Computed values

Calculations on B on In's site in wurtzite InN [P63mc] (charge +1, 1 unpaired electron, B relaxed off the site, no free-carrier scattering, averaged over directions) with PBEsol (partly with r2SCAN force constants) + T-matrix and Boltzmann transport (remark: the same calculation in r2SCAN missed its lab check on dopants that give free carriers; the defect's scattering is probably a little low; leaves out scattering by the defect's spin or reorientation; from a small supercell, whose images affect the defect strongly; the host's gap nearly or wholly closes in this functional; sensitive to a small gap between the defect's levels) yield a lattice thermal conductivity κL (300 K, 1e17 defects/cm³) of 112 W/m-K, a lattice thermal conductivity at 300 K for a defect concentration of 1 × 10¹⁸ cm⁻³ of 108 W/m-K, a kL (300 K, defect conc. 1e19 cm⁻³) of 85.8 W/m-K, a 300 K lattice thermal conductivity at a defect density of 1E20 cm-3 of 41.0 W/m-K and a κL at 300 K with 1 × 10²¹ defects/cm³ of 12.9 W/m-K.
Calculations on the recoil ejection of HfF from the surface of hydroxylated monoclinic HfO₂(1̄11) (2.3 terminal and 2.3 bridging OH per nm²) with OH replaced by F at 3.1 per nm² (outward-normal kick to HfF (5× Hf-O, 1× Hf-F surface bonds, Hf at −1.85 Å relative to the highest atom), 1.31 nm² cell area, 0 K, one trajectory, 22.6 eV recoil, fragment comprising the kicked atoms and ligands that remained bound to them, less any that dissociated) with r2SCAN molecular dynamics (remark: may be off, as the trajectory didn't conserve energy well) yield a force pulling the departing fragment back at t = 11.8 fs of 4.86 eV/Å, a force pulling the departing fragment back at t = 22.3 fs of 6.18 eV/Å, a force pulling the departing fragment back at t = 35.8 fs of 7.08 eV/Å, a force pulling the departing fragment back at t = 49.3 fs of 8.02 eV/Å, a force pulling the departing fragment back at t = 65.8 fs of 7.07 eV/Å and a force pulling the departing fragment back at t = 86.8 fs of 4.36 eV/Å.
With DFT-HSE06, we obtain for nitrogen vacancy near the Si₃N₄/GaN(11̄00) interface (a-Si₃N₄ side, 3.5 Å from interface 2, site with 3 Si nearest neighbors) (remark: one site in one model; shallow levels aren't counted; the defect moves or rebonds away from this site) a stable defect charge at EF − EV = 0, with EV that of GaN of 1 e and a lowest-energy charge state with the Fermi level at the GaN CBM of -1 e.
With DD-r2SCAN + one-dimensional multiphonon theory with HSE06 coupling, we obtain for the point defect Tc_Ti in rutile titania [P4₂/mnm, no. 136] (total magnetic moment 1 μB for q = +2 and 2 μB for q = +1) (remark: depends on the cell's size; the host also self-traps holes; depends on where the coupling is taken; such values missed their lab check badly, and real capture can be far faster) a hole trapping cross-section at 300 K, direct multiphonon mechanism, trap charge +1 before capture of 3.8e-16 cm².
Calculations on Ca_Al-Ca_Al in wurtzite aluminum nitride (charge +1, spin 3/2, about C1 symmetry, nucleus: N with 3 Al at 1.90 to 1.94 Å and 1 Ca at 2.22 Å, 3.82 Å from the atom with the most spin) with PBEsol on HSE06 geometries (remark: the ground state is unsure) yield a ¹⁴N isotropic hyperfine coupling constant of 4.84 MHz, a nitrogen-14 anisotropic hyperfine parameter (A∥ − a)/2 of 8.37 MHz, a ¹⁴N quadrupole coupling constant e²qQ/h of 3.25 MHz and an atomic spin population (Voronoi partitioning) of 0.535 electrons.
With r2SCAN ΔSCF on r2SCAN+rVV10 geometries, we obtain for an N atom (in a molecule with no bond to the surface; bonded to 2 C and Ta; one of 4 alike) of intact adsorbed Ta(NMe2)5 on amorphous SiO₂ surface at a coverage of 4.1 OH per nm² (surface coverage 0.69 nm⁻²) (remark: not checked against measurements; one small patch, and a learned potential made the glass; the surface is metastable, as it has a lower form; at best metastable, as a reacted form is lower) a N 1s binding energy shift with respect to N bonded to 2 C and Ta in gaseous pentakis(dimethylamido)tantalum, average of 4 such atoms of -0.03 eV, an initial state contribution to the N 1s XPS shift relative to N bonded to 2 C and Ta in Ta(NMe2)5 vapour, mean of 4 such atoms of 0.65 eV and a ΔEFS(N 1s) relative to N bonded to 2 C and Ta in gaseous Ta(NMe2)5, mean over 4 such atoms of -0.68 eV.
Calculations on an O atom (neighbours Ga at 1.84 Å (which has 4 O), Ga at 1.87 Å (4 O), Ga at 1.95 Å (5 O)) in non-crystalline Ga-Zn oxide of metal composition Ga:Zn = 2:1 (pristine, quenched model 4, 1 eV broadening, energies calibrated against the measured ZnO peak) with r2SCAN with a full core hole (remark: not checked against measurements; a learned potential made the glass) yield a σ_peak (O K-edge absorption, 1st of 2 peaks) of 1.18 Mb and an O K-edge absorption cross section at the 2nd of 2 peaks of 1.00 Mb.
Calculations on cleavage fracture on a (0001) plane decorated with Cu_Ru substitutional defects in hexagonal ruthenium metal [P6₃/mmc, no. 194] (15.79 Cu atoms/nm² (1 per primitive in-plane cell), charge-neutral supercell, cleaved between atomic layers 2.13 Å apart) with r2SCAN+rVV10 on r2SCAN geometries (remark: the same calculation in r2SCAN missed its lab check) yield an E_seg per Cu atom (bulk → relaxed cleavage surface, negative values weaken cohesion) of -0.75 eV and a relative change in relaxed work of separation with respect to the pure crystal of -29.4 %.
With TASK, we obtain for a regular C-C bond with added NH near the interface of SiO2 on the polar faces of 4H-SiC (model 4) (1.1 Å into the 4H-SiC from interface 1, the Si face, (0001), of 4H-SiC against SiO2) (remark: one site in one model; a lower structure may be missing; the defect moves or rebonds away from this site; its depth differs with its charge; the same calculation in HSE06 missed its lab check) a +1/0 trap level above the valence band edge of 4H-SiC of 0.30 eV.
With TASK, we obtain for Ti on Hf's site near the interface of monoclinic HfO2(001) on amorphous SiO2 (interface 2, 0.8 Å deep in monoclinic HfO₂, 7 bonds to O) (remark: one site in one model; shallow levels aren't counted) a thermodynamically stable charge state at EF = E_VBM of monoclinic HfO₂ of 0.00 e and a charge state of lowest formation energy, Fermi level at the CBM of monoclinic HfO₂ of -1 e.
Calculations on the reaction NiCp(NO)* → Ni(Cp)* + NO* on Al/Ni-terminated NiAl(110) precovered with 4.3 C2H5 per nm² (0.94 nm² cell) with harmonic transition-state theory on RPBE//rev-vdW-DF2 (remark: the barrier may be too high, as the path starts above the reactants' lowest state; the layer rearranges into a higher form than its reference, and a lower one may exist; may be too fast, as any rise to the separated fragments isn't counted) yield a base-10 logarithm of the reaction probability per incident gas molecule at 300 °C, if not blocked by the layer of -21.2.
With PBEsol on r2SCAN geometries, we obtain for vacancy-mediated migration of Ni in cubic ruthenium monosilicide [Pm3̄m, no. 221] (substituting for Ru, as a complex with a vacant Ru site) (remark: the same calculation in r2SCAN missed its lab check; an upper bound) a diffusion activation energy at constant vacancy concentration of 3.37 eV.
Calculations on the reaction TiI₄(g) + 4 SiH₃Cl(g) → TiSi₂(s) + 2 SiCl₂(g) + 6 H₂(g) + 2 I2(g), per TiI₄ consumed with ωB97M(2) with measured sublimation enthalpies and rev-vdW-DF2's formation energy of the solid (remark: the same calculation in ωB97M-V missed its lab check) yield a heat of reaction at 298 K (ΔH) of 5.39 eV.
With r2SCAN + one-dimensional multiphonon theory with HSE06 coupling, we obtain for Ga on Zn's site next to W on In's site in InGaZnO4 [P2/m] (with its cations ordered, on the In site with 6 O neighbours at a mean 2.19 Å, net spin 1 μB at charge +3 and 2 μB at charge +2) (remark: the pair isn't bound at some charges; the repulsion is overstated; such values missed their lab check badly, and real capture can be far faster) a hole trapping cross-section at 300 K, direct multiphonon mechanism, trap charge +2 before capture of 1e-24 cm².
With PBEsol + Landauer transport, we obtain for Ta at the Σ9 (221)[1-10] symmetric tilt grain boundary in fcc Ir (substituting for Ir, 2.25 solute atoms per nm²) (remark: the same calculation in r2SCAN missed its lab check on pure metals' clean boundaries; may not be converged) a solute-induced increase in specific grain boundary resistance of 0.135 fΩ m², a specific resistance (resistance × area) of 0.745 fΩ m², an average reflection probability R of 59.6 % and a G/A (Landauer) of 0.7997 ×10¹⁵ S/m².
With BEEF-vdW + harmonic transition-state theory on rescaled rev-vdW-DF2 geometries and vibrations, we obtain for outward diffusion of B at the Mo/Si-terminated tetragonal MoSi₂(110) surface (boron at 1.9 atoms per nm², moving from its lowest energy minimum at depths of 2.15 to 4.3 Å to its lowest at depths up to 2.15 Å) (remark: not checked against measurements; a lower minimum on the inner side makes the barrier from there higher; the saddle leads to a state with a displaced host atom) a log₁₀(k/s⁻¹) at 200 °C of 0.8, a log₁₀(k/s⁻¹) at 300 °C of 3.0 and a log₁₀(k/s⁻¹) at 400 °C of 4.5.
Calculations on a Ga atom (bonded to 4 O; 3.32 Å from the defect) at an O vacancy holding one H (charge +1; as H on metal; the missing O was bonded to 4 In; nearest metals In at 2.1 Å, In at 2.1 Å, In at 2.4 Å, In at 2.5 Å and Ga at 3.4 Å) in non-crystalline In-Ga oxide of metal composition In:Ga = 2:1 with DFT-r2SCAN (remark: such values missed their lab check; a learned potential made the glass) yield a ⁷¹Ga quadrupolar coupling constant C_Q of 23.9 MHz and an asymmetry parameter of the nuclear quadrupole interaction of 0.61.
With LDA on r2SCAN+rVV10 geometries, we obtain for a wurtzite Al₀.₆₇Sc₀.₃₃N(0001) film sandwiched between two Pt(111) electrodes under short-circuit boundary conditions (8 cation planes thick, ordered alloy with zigzag chains of the rarer cation, fcc Pt strained to fit the film, single domain, with In in place of all the outermost cations at its top interface, polarized away from the top interface) (remark: not checked against measurements; an interface reacted) a change in conduction band offset at the top electrode relative to the stoichiometric interface of 0.54 eV.
Calculations on gaseous Rh(Me-amd)(cod) (name: (1,5-cyclooctadiene)(N,N'-dimethylacetamidinato)rhodium) with G0W0@ωB97X-D3(BJ)//ωB97X-D3(BJ) (remark: not checked against measurements) yield a negative of the energy of occupied level 31 relative to vacuum, counted from the highest, degenerate levels grouped of 24.1 eV, a negative of the energy of occupied level 32 relative to vacuum, counted from the highest, degenerate levels grouped of 25.6 eV, a negative of the energy of occupied level 33 relative to vacuum, counted from the highest, degenerate levels grouped of 26.2 eV and a negative of the energy of occupied level 34 relative to vacuum, counted from the highest, degenerate levels grouped of 28.7 eV.
With LAK on r2SCAN geometries, we obtain for a Ga atom (bonded to 4 O at 1.83 to 1.87 Å) in non-crystalline Ga-Zn oxide of metal composition Ga:Zn = 5:1 (pristine structure from quench run 6) (remark: such values missed their lab check; a learned potential made the glass) a ⁷¹Ga quadrupolar coupling constant C_Q of -11.7 MHz.
Calculations on Mn on Si's site at the perfect screw dislocation in Si [Fd-3m] (Burgers vector 1/2⟨110⟩, line along ⟨110⟩, core structure: glide set, reconstructed with a double period, one defect per 15.4 Å of line) with HSE06 on r2SCAN geometries (remark: the same calculation in r2SCAN missed its lab check) yield a defect–dislocation binding energy at EF = EV + 0.22 eV, positive for attraction of 1.48 eV and a defect–dislocation binding energy at EF = EV + 0.95 eV, positive for attraction of 1.19 eV.
With r2SCAN-D4//ωB97X-D3(BJ), we obtain for the gas-phase dissociative ionization e⁻ + PH(NEtMe)2 → PH(NEtMe)⁺ + NEtMe + 2 e⁻ (remark: not checked against measurements) a thermochemical threshold at 0 K of 9.17 eV.
Calculations on the solute Mg on the (111) surface of Cu [Fm-3m] (unreconstructed, with the A step (close-packed, with a square microfacet), on the vicinal (557) surface with terraces 12.4 Å wide, one Mg per 7.6 Å of step, with Mg in place of a top-layer Cu atom in the terrace's middle) with DFT-PBEsol (remark: converged only to about 0.04 eV) yield a work-function shift Δφ with respect to the clean surface of -0.17 eV.
Calculations on the reaction Pt(CH3)3Cp(g) + 23/2 O2(g) → Pt(s) + 8 CO2(g) + 7 H2O(g) with rev-vdW-DF2 (remark: this method missed its lab check, putting depositions too far uphill) yield a reaction energy (electronic) of -49.26 eV, a thermodynamic driving force as ΔG of reaction at 200 °C, each gas at 1 bar of -50.14 eV, a thermodynamic driving force as ΔG of reaction at 300 °C, each gas at 1 bar of -50.39 eV and a thermodynamic driving force as ΔG of reaction at 400 °C, each gas at 1 bar of -50.65 eV.